Simulation summary

Q: What does transition-state theory on r2SCAN+rVV10 with PBEsol's prefactor give for an adsorbed Cr monomer at a type-B step (triangular microfacet) on Pt(111) (remark: this method missed its lab check on barriers; the slab's magnetism may be an artefact; the prefactor is assumed, and may be tenfold off)?
A: The rate per path of descending the step by exchange (25 °C) is 11000 s⁻¹, the rate per path of descending the step by exchange (100 °C) is 520000 s⁻¹, the rate per path of descending the step by exchange (250 °C) is 4.4e+07 s⁻¹ and the rate per path of descending the step by exchange (400 °C) is 5.2e+08 s⁻¹.

Q: What does r2SCAN give for elemental silicon (P6_3/mmc, No. 194) (hexagonal-diamond structure, in shear on (0001) along [1-100], other stresses relaxed)?
A: The volume change (at 21% shear strain) is -1.4 %, the volume change (at 24.5% shear strain) is -2.0 %, the volume change (at 28% shear strain) is -2.8 %, the volume change (at 31.5% shear strain) is -3.6 % and the volume change (at 35% shear strain) is -4.7 %.

Task: estimate the r2SCAN+rVV10//rev-vdW-DF2 result for RhCl(PF3)2 adsorbed on Rh(211) already carrying 7.3 CO adsorbates per square nanometre (1.78 nm² of surface per periodic cell) (remark: the same calculation in rev-vdW-DF2 missed its lab check on clean surfaces; it may split as it lands; a bond is so stretched that an adsorbate may be little more than its pieces; an adsorbed state may be short-lived; the slab's lower magnetic state isn't used).
Answer: change in adsorption energy from the clean surface (positive if weaker) 1.01 eV

Task: estimate the r2SCAN result for vacancy-assisted Os migration in metallic silver (Fm-3m, No. 225) (Ag-site substitutional–vacancy pair, vacancy also on the Ag site).
Answer: Bader charge of Os (in the lowest state) -0.21 e, magnetic moment of Os (in the lowest state) 0.42 μB, relaxation volume (in the lowest state) -10.0 Å³ and shortest Os-Ag distance (in the lowest state) 2.86 Å

Task: estimate the TASK result for oxygen vacancy near the GeO2/Ge(111) interface (site in the amorphous GeO2 film, 4.7 Å off interface 1, CN = 2 (Ge)) (remark: one site in one model; shallow levels aren't counted).
Answer: stable charge across the gap of Ge 0.00 e

Q: What does PBEsol on HSE06 geometries give for a complex of In on the Ga site and Mg on the Ga site in alpha-gallium mononitride (charge 0, spin 1/2, about C1 symmetry, nucleus: Ga with 4 N at 1.92 to 1.95 Å, 5.05 Å from the atom with the most spin) (remark: may not be the lowest state of this charge; the cell is far too small for this state; not a gapped ground state in this method; sensitive to the k-mesh; the isotropic part lacks core polarization)?
A: The isotropic ⁶⁹Ga hyperfine coupling a is -16.2 MHz and the axial ⁶⁹Ga hyperfine coupling b (A∥ = a + 2b) is 1.20 MHz.

Q: What does HSE06 give for the Al_Ga substitutional defect near the Al2O3/GaN(0001) interface (interface 1: Ga-polar GaN(0001) against Al2O3, site 3.5 Å into GaN with 4 N neighbours) (remark: one site in one model; shallow levels aren't counted)?
A: The stable charge across the gap of GaN is 0.00 e.

Task: estimate the PBEsol on rescaled r2SCAN geometries result for an isolated 1.19 nm thick (101) slab of moly disilicide (I4/mmm, No. 139) (12 atomic layers thick, terminated on each side by Si 0.99 Å above the next Mo plane before relaxation, ordered top-side H adsorption at 7.4×10¹⁴ atoms/cm², [1-1-1] transport at 300 K) (remark: not checked against measurements).
Answer: ballistic conductance per width (Fermi level shifted by -0.2 eV) 4.13 G₀/nm, ballistic conductance per width (Fermi level shifted by -0.1 eV) 4.47 G₀/nm, ballistic conductance per width (Fermi level shifted by +0.1 eV) 4.25 G₀/nm and ballistic conductance per width (Fermi level shifted by +0.2 eV) 4.08 G₀/nm

Task: estimate the r2SCAN+rVV10 result for the reaction N2H4 → NHNH2* + H* (dissociative adsorption) on Au(111) surface, no adsorbates or surface termination groups (cell cross-section 1.16 nm² parallel to the surface) (remark: this method missed its lab check on barriers).
Answer: activation barrier (from the adsorbed state) 1.72 eV, transition-state energy (relative to the separated reactants) 0.85 eV, reverse barrier 0.31 eV and overall barrier (largest rise from any state to a later one) 1.72 eV

Q: What does HSE06 give for Sn on the Zn site in sphalerite zinc monoselenide (total magnetic moment 0 μB for q = +2 and 1 μB for q = +1)?
A: The mass-weighted displacement ΔQ between the charge states (+2/+1) is 2.99 amu^½ Å and the largest displacement of an atom between the charge states (+2/+1) is 0.14 Å.

Task: estimate the rev-vdW-DF2 result for the (CH3)3CNH2 adsorbate on the Hf/N-terminated HfN(100) facet.
Answer: shortest bond from adsorbate N to surface Hf 2.41 Å, C-C bond length within the adsorbate 1.53 Å and C-N bond length within the adsorbate 1.50 Å

Q: What does HSE06-D3(BJ)//r2SCAN+rVV10 give for the reaction NH2* + H2S → SH* + NH3 (surface group's replacement) on amorphous Si3N4 with 4.3 NH2 and 4.3 NH per nm² (calculated in a cell of 1.16 square nanometers) (remark: one patch of a glass that a learned potential made)?
A: The calculated gap of the thin slab with its surface states (before the step) is 4.34 eV, the highest occupied level of the slab (before the step, relative to vacuum) is -5.17 eV, the lowest unoccupied level of the slab (before the step, relative to vacuum) is -0.83 eV and the calculated gap of the thin slab with its surface states (at the transition state) is 3.99 eV.

Q: What does HSE06 (relaxed in HSE06) give for substitutional N on the O site in amorphous Ga-Zn-O (Ga:Zn = 2:1) (E_F = E_CBM, μ referenced to ½N2 and ½O2) (remark: a learned potential made the glass; not checked against measurements, and a related check on crystals missed)?
A: The standard deviation over sites of the formation energy (charge +1) is 0.34 eV, the standard deviation over sites of the formation energy (charge 0) is 0.18 eV and the standard deviation over sites of the formation energy (charge -1) is 0.34 eV.

Task: estimate the r2SCAN with semicore states result for an O atom (bonded to 4 In at 2.09 to 2.32 Å) in glassy In2O3 (no defects, quench #6) (remark: such values missed their lab check; a learned potential made the glass).
Answer: quadrupole coupling C_Q of ¹⁷O 5.06 MHz

Task: estimate the r2SCAN+rVV10 result for TiO2-terminated tetragonal SrTiO3(001), initially bare, with 5.0 O per nm² each replaced by 2 F (simulation cell with a 1.21 nm² cross-section parallel to the surface) (remark: a rebuilt layer, which a real surface needn't reach; from a provisional projection; the slab may be too thin).
Answer: mean ICOHP of the intact back bonds to O before the modification (surface Sr bonded to 1 F of the added atoms) -0.57 eV and mean ICOHP of the intact back bonds to O after the modification (surface Sr bonded to 1 F of the added atoms) -0.54 eV

Q: What does r2SCAN give for an O atom (bonded to 4 In; 2.86 Å from the defect) at an O vacancy holding one H (charge -1; as H on metal; the missing O was bonded to 4 In; nearest metals In at 2.0 Å, In at 2.4 Å, Zn at 2.6 Å, In at 2.8 Å and In at 2.8 Å) in In-Ga-Zn oxide (amorphous, 10:1:1 metal atomic ratio) (remark: not checked against measurements; a learned potential made the glass; it may ionize in a larger cell; metals trap two of the electrons, and in HSE06 such forms are almost never as stable as charge +1; includes a lasting rearrangement of the glass; without the cell's charged background, about 0.2 eV higher per unit of positive charge; with the core hole its sign may differ)?
A: The initial-state O 1s binding-energy shift (relative to its element's mean in the defect-free film) is -0.09 eV and the initial-state O 1s binding-energy shift (relative to the same atom without the defect) is -0.22 eV.

Task: estimate the HSE06 result for interstitial O near the interface of orthorhombic Hf0.5Zr0.5O2(100) on amorphous Al2O3 (4.4 Å into the amorphous Al2O3 from interface 1, bonded to 3 Al at charge 0, bonded to 3 Al at charge -2) (remark: one site in one model; its depth differs with its charge).
Answer: net spin moment (charge state -2) 0.00 μB, length of the O atom's shortest bond, to Al (charge state -2) 1.726 Å and intrinsic atomic orbital (IAO) charge of the O atom (charge state -2) -0.93 e

Q: What does r2SCAN+rVV10 give for the reaction Zn-O + NH3 → Zn-NH2 + H-O of one molecule with one Zn-O bond in amorphous ZnSnO3 (lowest found in a search over such bonds) (remark: this method missed its lab check on reaction energies; a learned potential made the glass; the search is unsure in glasses with a metal; the attacked bond doesn't fully break; includes a lasting rearrangement of the glass)?
A: The reaction energy (from the free gas and the empty glass, negative if favourable) is 0.15 eV.

Q: What does LC-ωPBE-D3(BJ)/SMD//B3LYP-D4 give for the aqueous oxidation of the Si-Si bond of SiHF2-SiH3 (a cluster model of silicon) by H2O2 with NH3 (3 further explicit waters, etchant at 1 mol/L, its parts already together, multistep oxidation) (remark: this method missed its lab check; the change with temperature is unreliable)?
A: The log10 of the Eyring rate per bond in s⁻¹ (80 °C, 1 mol/L of preassociated etchant) is 5.7.

Task: estimate the r2SCAN on r2SCAN+rVV10 geometries result for a C atom (in C7H6O; bonded to H, O and C, and to C of the surface) of reacted benzaldehyde (turned into C8H9O (with CH3 from the slab, on Si)) on a-SiO2 with 2.1 OSiMe3/nm² and 2.1 OH/nm² (adsorption density 0.69 nm⁻²) (remark: one small patch, and a learned potential made the glass; the surface is metastable, as it has a lower form; other products may be lower).
Answer: Bader charge of C (ground state) 0.54 e, Bader charge of C (with the core hole, counting its charge) -0.55 e and adsorbate's gain of Bader electrons with the core hole (which overstates the charge transfer) 0.62

Q: What does rev-vdW-DF2 give for AbC CaB-stacked HfSSe on ZrS2, with HfSSe ordered Se-Hf-S from the bottom (stacking order: bottom → top, anions: uppercase, in-plane lattices: strained to match) (remark: not checked against measurements; sensitive to the choice of valence shells)?
A: The energy relative to AbC AbC stacking is 80.79 meV per unit cell and the interlayer spacing between the facing atomic planes is 3.543 Å.

Task: estimate the transition-state theory on PBEsol result for an isolated Ta adatom on W(211) (remark: the same calculation in r2SCAN+rVV10 missed its lab check on barriers).
Answer: rate per path of hopping in the second easiest direction (25 °C) 1.1e-43 s⁻¹, rate per path of hopping in the second easiest direction (100 °C) 1.5e-32 s⁻¹, rate per path of hopping in the second easiest direction (250 °C) 7.2e-20 s⁻¹ and rate per path of hopping in the second easiest direction (400 °C) 7.7e-13 s⁻¹

Task: estimate the r2SCAN result for interstitial Fe in Dy2O3 (Ia-3) (remark: this charge state isn't settled).
Answer: Bader charge of the Fe atom (defect charge +4) 1.66 e

Q: What does optB88-vdW//rev-vdW-DF2 give for cleavage of SiH3N(CH3)2* into SiH2N(CH3)2* + H* on a NiSi2(111) slab terminated by Si and pre-covered by 7.8 CO per nm² (1.15 nm² of surface per periodic cell) (remark: the same calculation in rev-vdW-DF2 missed its lab check on clean surfaces' barriers; the surface itself rearranges; an adsorbed state may be short-lived; the layer has a lower arrangement that the search missed; the layer is metastable)?
A: The activation barrier from the adsorbed reactant is 0.82 eV.

Q: What does r2SCAN with HSE06 band edges give for a Pt interstitial in silicon carbodiimide nitride (Aea2, No. 41) (under the most favourable growth conditions for the dopant, Δμ_Pt = 0 eV relative to the elemental phase) (remark: a lower state may be missing; an unsure finite-size correction; not checked against measurements)?
A: The formation energy with Fermi level at valence band top (charge +3) is 0.10 eV, the formation energy with Fermi level at valence band top (charge +2) is -0.35 eV, the formation energy with Fermi level at valence band top (charge -3) is 16.05 eV and the formation energy with Fermi level at valence band top (charge -4) is 21.84 eV.

Task: estimate the r2SCAN with semicore states result for an O atom (bonded to 2 In and 1 Ga at 1.81 to 2.18 Å) in In-Ga-Zn oxide (amorphous, 2:3:1 metal atomic ratio) (no defects, quench #8) (remark: such values missed their lab check; a learned potential made the glass).
Answer: quadrupole coupling C_Q of ¹⁷O 5.53 MHz

Task: estimate the RPBE on rescaled r2SCAN geometries result for an isolated 0.78 nm thick (101) slab of ditantalum silicide (I4/mcm, No. 140) (12-atomic-layer slab, Ta-terminated on both sides, unrelaxed spacing of 0.34 Å to the subsurface Si layer) (remark: not checked against measurements).
Answer: excess energy over the bulk crystal (0 K) 0.626 eV/atom and excess energy per nominal surface area (0 K) 2.40 J/m²

Q: What does DD-r2SCAN give for a complex of N on the O site and N on the O site in cubic yttrium sesquioxide (global-minimum configuration found for each charge state) (remark: depends on the cell's size; not checked against measurements)?
A: The relaxation volume (charge +4, Fermi level at the valence band top) is 14.6 Å³, the relaxation volume (charge +4, Fermi level at the conduction band bottom) is 33.3 Å³, the slope of the formation energy with tensile biaxial strain in the (001) plane (charge +4, Fermi level at the valence band top, minimum over orientations) is -202 meV/%, the slope of the formation energy with tensile biaxial strain in the (001) plane (charge +4, Fermi level at the valence band top, maximum over orientations) is -102 meV/%, the slope of the formation energy with tensile strain under uniaxial stress along [110] (charge +4, Fermi level at the valence band top, minimum over orientations) is -120 meV/% and the slope of the formation energy with tensile strain under uniaxial stress along [110] (charge +4, Fermi level at the valence band top, maximum over orientations) is 4 meV/%.

Task: estimate the r2SCAN with HSE06 band edges result for Rh on the Mg site in ordered Mg0.25Zn0.75Se (P-43m, No. 215) (atomically ordered alloy) (remark: a charge may not be stable).
Answer: highest stable charge 2 e

Q: What does r2SCAN give for InGaZnO4 in the R3m structure with 11.1% Lu occupancy of the Zn positions (dopant density 1.4×10²¹ cm⁻³) (crystal with separate Ga and Zn layers, neutral dopants in a periodic supercell, undoped r2SCAN lattice parameters, without SOC) (remark: not checked against measurements)?
A: The Fermi level above the conduction band edge (undoped host with as many electrons in jellium) is 1.344 eV.

Q: What does transition-state theory with Eckart tunneling on PW6B95-D3(BJ)//ωB97X-D3(BJ) give for the gas-phase abstraction CoH(PF3)4 + H → Co(PF3)4 + H2 (remark: not checked against measurements; in ωB97M-V at 300 °C it's limited by collisions, so only an upper bound; part of the path wasn't followed, so the barrier may be higher; overstated, as the saddle lies below the reactants)?
A: The log10 of the rate constant in cm³ molecule⁻¹ s⁻¹ (100 °C, high-pressure limit) is -8.7, the log10 of the rate constant in cm³ molecule⁻¹ s⁻¹ (200 °C, high-pressure limit) is -8.6, the log10 of the rate constant in cm³ molecule⁻¹ s⁻¹ (300 °C, high-pressure limit) is -8.6 and the log10 of the rate constant in cm³ molecule⁻¹ s⁻¹ (400 °C, high-pressure limit) is -8.5.

Task: estimate the HSE06 result for Mg on Ti's site next to Y on Ti's site in anatase TiO2 (I41/amd) (in its lowest form at each charge) (remark: the pair may not be bound; its two charges lie on unlike sites or axes; not checked against measurements).
Answer: transition level above the valence band top at a hydrostatic volume change of -1.5% (-1/-3) 1.498 eV, transition level above the valence band top at -2% biaxial strain in the (001) plane (-1/-3) 1.738 eV and transition level above the valence band top at -1% strain under uniaxial stress along [100] in the most favourable orientation (-1/-3) 1.549 eV